Calculated properties

PBE+U gives the (100) surface of ordered Mg$_{0.6}$Zn$_{0.4}$O [#12] (d$_{slab}$ = 8.6 Å) (remark: doubtful: it includes the strain energy of another functional's geometry) a surface energy of 2.55 J/m2. DFT-r2SCAN gives the (110) surface of SnSi$_{2}$ [#141] (d$_{slab}$ = 7.0 Å) (remark: doubtful: it includes the strain energy of another functional's geometry) a surface energy of 0.94 J/m2. DFT-PBEsol gives the (100) surface of Ni2MnGa [I4/mmm] (5.6 Å film) a surface energy of 2.10 J/m2. BLYP predicts that the (10-10) surface of YAl2N3 [P-3m1] (13.4 Å film) (remark: doubtful: it includes the strain energy of another functional's geometry) has a surface energy of 1.39 J/m2. DFT-PBEsol predicts that the (100) surface of GeSe$_{2}$ [#43] (d$_{slab}$ = 12.7 Å) (remark: doubtful: it includes the strain energy of another functional's geometry) has a surface energy of 0.31 J/m2. PET-MAD-S 1.6 (machine-learned potential) gives the (0001) surface of alpha-YAl$_{3}$ (d$_{slab}$ = 6.8 Å) a surface energy of 1.24 J/m2. MS2 gives the (010) surface of Ga$_{2}$AlAs$_{3}$ [#44] (d$_{slab}$ = 6.0 Å) (remark: doubtful: it includes the strain energy of another functional's geometry) a surface energy of 0.76 J/m2. PET-OMat-S (machine-learned potential) predicts that the (11$\bar{2}$0) surface of ordered ZnS$_{0.5}$Se$_{0.5}$ [#160] (d$_{slab}$ = 3.9 Å) has a surface energy of 0.25 J/m2.